First-principles data

a-Fe61Co16Si11B12 (at.%) / r2SCAN (remark: a learned potential made the glass) / harmonic vibrational heat capacity per unit mass at 500 K 0.494 kJ/(kg K) / harmonic vibrational heat capacity per unit mass at 600 K 0.502 kJ/(kg K)
non-crystalline Ge15Sb18Se67 (at.%) / r²SCAN+rVV10 (remark: a learned potential made the glass) / harmonic vibrational heat capacity per unit mass at 100 K 0.208 kJ/(kg K) / harmonic vibrational heat capacity per unit mass at 150 K 0.245 kJ/(kg K) / harmonic vibrational heat capacity per unit mass at 200 K 0.262 kJ/(kg K) / harmonic vibrational heat capacity per unit mass at 250 K 0.272 kJ/(kg K) / harmonic vibrational heat capacity per unit mass at 300 K 0.277 kJ/(kg K) / harmonic vibrational heat capacity per unit mass at 400 K 0.283 kJ/(kg K)